When NiThO3 (Pm-3m) is calculated with r²SCAN linear response, mean field, the mean-field Néel temperature T_N from linear-response theory is 1054 K. We ran DFT-r2SCAN on Cr3OsO6(OH)2 (C2/m) and found that its formation energy from the elements is -1.8 eV per atom.